DFT results

* a-InGaZnO (In:Ga:Zn = 1:3:6), Ga atom (with a share of the trapped electrons; neighbours O at 1.87, 1.91 and 1.96 Å; nearest metal In at 2.73 Å; 4.15 Å from the defect) at interstitial H (charge -1; as a hydroxyl; nearest metals Ga at 2.4 Å, Zn at 2.6 Å, In at 2.7 Å, In at 2.7 Å and Zn at 3.0 Å): r²SCAN (remark: not checked against measurements; a learned potential made the glass; metals trap two of the electrons, and in HSE06 such forms are almost never as stable as charge +1; without the cell's charged background, about 0.2 eV higher per unit of positive charge; with the core hole its sign may differ) initial-state chemical shift of the Ga 1s binding energy from its mean in the defect-free film 0.22 eV, ΔE$_B$(Ga 1s, initial state) with respect to the same site in the defect-free cell -0.29 eV
* isolated neutral Al–Zn atom pair, lowest electronic state found, relative to the separated-atom limit: scalar-relativistic CCSD(T) (remark: not checked against measurements) V(r = 0.5 Å) 769.7 eV, V(r = 0.6 Å) 450.2 eV, V(r = 0.7 Å) 270.6 eV, V(r = 0.8 Å) 158.8 eV, V(r = 0.9 Å) 95.56 eV, V(r = 1 Å) 59.89 eV
* a-InGaZnO (In:Ga:Zn = 1:1:2), In atom (neighbours O at 2.11, 2.14, 2.21, 2.24, 2.31 and 2.40 Å; nearest metal Zn at 2.90 Å; 3.91 Å from the defect) at an O vacancy (charge +1; the missing O was bonded to 2 In and 2 Zn; nearest metals Zn at 2.0 Å, In at 2.1 Å, In at 2.3 Å, Zn at 2.4 Å and In at 3.2 Å): LAK on r²SCAN geometries (remark: a learned potential made the glass; this form is never the stable one in HSE06) atomic s spin population ρ$_s$ in the PAW sphere 0.003 electrons, p-projected spin density integrated over the atomic PAW sphere 0.000 electrons, net spin of d character in the atom's projector augmented-wave sphere 0.000 electrons
* amorphous indium zinc oxide with an atomic In:Zn ratio of 1:3, O atom (neighbours Zn at 1.97 Å (which has 4 O), Zn at 2.00 Å (4 O), Zn at 2.02 Å (5 O), In at 2.11 Å (6 O)), defect-free quenched configuration #1, spectral broadening 1 eV, measured ZnO peak used as the energy calibration standard: LAK with a full core hole on r²SCAN geometries (remark: not checked against measurements; a learned potential made the glass) σ$_{peak}$ (O K-edge absorption, 1st of 3 peaks) 0.98 Mb, oxygen K-edge photoabsorption cross section at peak 2 of 3 0.78 Mb, σ$_{abs}$ at the 3rd of 3 O K-edge peaks 0.47 Mb
* Si atom adsorbed on the Si termination of MnP-type PdSi(011), unreconstructed surface, lowest-energy termination: RPBE + transition-state theory with r²SCAN vibrations (remark: the same calculation in r2SCAN missed its lab check on pure metals' adatoms; this ideal face wouldn't be stable in equilibrium) log10 D of the defect itself, not weighted by its concentration, in cm²/s at 300 °C across [100] -6.6
* bare NiAl(110), F atom (bonded to C; one of 6 alike) of intact adsorbed hexafluoroacetylacetone (enol), coverage 1.08 per nm²: r²SCAN ΔSCF on r²SCAN+rVV10 geometries (remark: not checked against measurements) core-level F 1s binding-energy shift (relative to F bonded to C in gaseous Hhfac, 1.34 Å from its heavy neighbour, after adding the adsorbate-free surface's work function) -2.17 eV, initial-state part of the F 1s shift (relative to F bonded to C in gaseous Hhfac, 1.34 Å from its heavy neighbour, after adding the adsorbate-free surface's work function) -0.25 eV, final-state (screening) part of the F 1s shift (relative to F bonded to C in gaseous Hhfac, 1.34 Å from its heavy neighbour, after adding the adsorbate-free surface's work function) -1.92 eV
* a-InGaZnO (In:Ga:Zn = 3:1:1), O atom (bonded to 3 In and 1 Zn; 3.06 Å from the defect) at interstitial H (charge -1; as H on metal; nearest metals In at 1.8 Å, Ga at 1.9 Å, In at 2.8 Å, In at 3.0 Å and In at 3.2 Å): LAK on r²SCAN geometries (remark: such values missed their lab check; a learned potential made the glass; usually not the lowest form at this charge) electric quadrupole coupling constant C_Q of the O-17 nucleus -2.04 MHz
* unsupported (111) nanosheet comprising 5 cationic layers of orthorhombic Pca21-Hf$_{0.5}$Zr$_{0.5}$O$_2$, polar axis c, Hf and Zr in alternate planes, with 1 × (O replaced by N on the positive face and H⁺ added on the negative face) per 45 Å² cell: r²SCAN+rVV10 (remark: not checked against measurements) ⟨d$_M$–O⟩ for μ_4-O at the positive polar surface 2.16 Å, avg. Bader charge of O (CN = 4, +P surface) -1.34 e
* initially bare Mo(110), after adsorbing 14.3 Br per nm², 0.84 nm² cell: r²SCAN+rVV10 (remark: a rebuilt layer, which a real surface needn't reach) mean Bader charge before modification of surface Mo bonded to 2 Br of the added atoms -0.07 e, avg. Bader partial charge, surface Mo carrying 2 added Br, after modification 0.28 e, average initial length of the Mo–Mo back bonds left unbroken by the modification, for surface Mo atoms that bond to 2 added Br 2.695 Å, average length of the unbroken Mo–Mo back bonds after surface modification, for surface Mo atoms with 2 added Br attached 2.701 Å
* Ru(0001) slab with H adatoms in threefold fcc sites at full monolayer coverage, C atom (in C11H24HfN3, which has no bond to the surface; bonded to 3 H and N; 3.9 Å above the adsorbate-free surface's top heavy atom) of reacted HfCp(NMe2)3 (turned into C11H24HfN3 (with H from the slab, with no bond to the surface)), adsorption density 0.99 nm⁻²: r²SCAN+rVV10 (remark: other products may be lower) C-H bond length (min) 1.09 Å, longest C–H bond 1.10 Å, bonded C–N distance 1.45 Å
* underdense amorphous InGaZnO$_4$ of density 5.53 g/cm³, Zn atom (bonded to 3 O and 1 H; to 5 O without the defect; 1.69 Å from the defect) at an O vacancy holding one H (charge -1; as H on metal; the missing O was bonded to 1 Ga and 3 Zn; nearest metals Zn at 2.0 Å, Ga at 2.2 Å, Zn at 2.5 Å, Zn at 2.5 Å and Zn at 2.7 Å): LAK on r²SCAN geometries (remark: such values missed their lab check; a learned potential made the glass; it may ionize in a larger cell; metals trap two of the electrons, and in HSE06 such forms are almost never as stable as charge +1; the sign means little, as η is near 1) ⁶⁷Zn C_Q 19.0 MHz
* wurtzite-type AlN(0001) capacitor with O-terminated RuO$_2$(101) electrodes at zero bias, 8-cation-layer single-domain film, rutile-type RuO$_2$ coherently strained to it: r²SCAN+rVV10 (remark: the same calculation in HSE06 missed its lab check; an electrode reconstructed; an interface reacted) electron injection barrier at the electrode from which the polarization points away 4.13 eV, electron barrier height for polarization directed toward the interface 2.74 eV, p-type SBH (polarization away from the interface) 0.76 eV, hole injection barrier at the electrode to which the polarization points 2.15 eV
* gas-phase dipolar dissociation e⁻ + As(CF$_3$)$_3$ → As(CF$_3$)$_2$⁻ + CF$_3$⁺ + e⁻: ωB97M-V//ωB97X-D3(BJ) (remark: not checked against measurements) thermodynamic threshold energy at 0 K 8.99 eV
* reaction CN* → C* + N* on Si-terminated CoSi$_2$(111): harmonic transition-state theory on optB88-vdW//rev-vdW-DF2 (remark: the same calculation in rev-vdW-DF2 missed its lab check on barriers; a much lower path may exist) log10 k$_{fwd}$ (s⁻¹) at 200 °C -11.9, log10 k$_{fwd}$ (s⁻¹) at 300 °C -7.6, log10 k$_{fwd}$ (s⁻¹) at 400 °C -4.6
* the gas-phase dissociation CHBrI⁺ → CHBr⁺ + I: ωB97M-V//ωB97X-D3(BJ) (remark: not checked against measurements) reaction energy for dissociation at 0 K 3.36 eV
* oxidative attack of CH3C(O)OOH on the Ge–H bond of the SiGe model cluster Ge(SiH$_3$)$_2$F-H in aqueous solution, explicit solvation by 3 extra waters, 1 molar etchant, oxidation in more than one elementary step: ωB97M-V/C-PCM//B3LYP-D4 (remark: this method missed its lab check; B3LYP-D4 and ωB97M-V disagree, so the saddle may be misplaced; probably too high, as this functional overestimates saddles with a long O-O bond; ωB97M-V's barriers for Ge and SiGe are far above those from measured etch rates) Gibbs free energy barrier at 25 °C (largest rise from the reactants or any preceding minimum) 130.8 kJ/mol, per-bond log10 TST rate (rate in s⁻¹) for 1 M etchant at T = 25 °C -10.1